First-principles data

Within LAK on r2SCAN geometries, a Zn atom (bonded to 4 O; 3.54 Å from the defect) at an O vacancy (charge 0; the missing O was bonded to 2 Ga and 1 Zn; nearest metals Ga at 1.6 Å, Ga at 1.7 Å, Zn at 2.6 Å, Ga at 3.3 Å and Zn at 3.5 Å) in amorphous InGaZnO4 of low density (5.24 g/cm³) (remark: such values missed their lab check; a learned potential made the glass) is found to have a QCC C_Q for Zn-67 of 20.8 MHz.